When Sn2NbTiAs2 (space group #99) is calculated with HSE, the density of electronic states g(E) within roughly 0.2 eV on either side of the Fermi level is 0.203 states/eV per atom.